crystal & symmetry & theory & bulk modulus [GPa] \\
\hline
Sr₃Si₅ & #189 & GGA-PBEsol & 49 \\
Hf₄CN & #65 & HSE & 196 \\
K₂MgSnTe₄ & #121 & PET-OMAD-S (machine-learned potential) & 21 \\
LaAgNiZn & #160 & HSE12s & 70 \\
CsInS2 & R-3m & vdW-DF2 & 37 \\
Zn3CdP8 & P1 & SevenNet-0 (machine-learned potential) & 48 \\
RbLiZnTe₂ & #156 & SevenNet-l3i5 (machine-learned potential) & 23 \\
Sc₃SnTe₂ & #71 & GGA-PBEsol & 68 \\
WMoIrNi & #47 & SevenNet-l3i5 (machine-learned potential) & 310 \\
CoNiVSi₃ & #24 & GGA-PBEsol & 191 \\
TaNb4 & I4/mmm & PET-OMAD-S (machine-learned potential) & 153 \\
K₂HfF₄BrCl & #8 & PET-MAD-S 1.6 (machine-learned potential) & 21 \\